Task: estimate the r²SCAN result for a dilute Cr impurity in cubic perovskite NbSrO3 (No. 221) (remark: it replaces Nb; with a chemical potential of -0.12 eV for the replaced atom).
Answer: solution energy relative to the elemental solute 0.14 eV

Q: What does r²SCAN give for a dilute Cu impurity in Fe-Ir compound FeIr3 (No. 221) (remark: it replaces Ir; with a chemical potential of -0.03 eV for the replaced atom)?
A: The solution energy relative to the elemental solute is 0.27 eV.

Q: What does r²SCAN give for a dilute Sb impurity in layered perovskite distrontium ruthenate (remark: it replaces Ru; with a chemical potential of -0.86 eV for the replaced atom)?
A: The solution energy relative to the elemental solute is -2.04 eV.

Task: estimate the r²SCAN result for a dilute Mo solute in BaIn4 (I4/mmm) (remark: it replaces In; with a chemical potential of -0.3 eV for the replaced atom).
Answer: solution energy relative to the elemental solute 2.18 eV

Q: What does r²SCAN give for a dilute P impurity in titanium aluminum carbide (Ti3AlC4) (No. 221) (remark: it replaces C; with a chemical potential of 0.0 eV for the replaced atom)?
A: The solution energy relative to the elemental solute is -0.12 eV.

Task: estimate the r²SCAN result for a dilute Cr impurity in yttrium hexaboride (No. 221) (remark: it replaces Y; with a chemical potential of -3.23 eV for the replaced atom).
Answer: solution energy relative to the elemental solute 0.56 eV

Q: What does r²SCAN give for a dilute Ga impurity in MnP-type palladium monogermanide (remark: it replaces Ge; with a chemical potential of -0.11 eV for the replaced atom)?
A: The solution energy relative to the elemental solute is -0.65 eV.

Q: What does r²SCAN give for a dilute Y solute in A15 Mo3Ge (Pm-3n) (remark: it replaces Mo; with a chemical potential of -0.16 eV for the replaced atom)?
A: The solution energy relative to the elemental solute is 1.07 eV.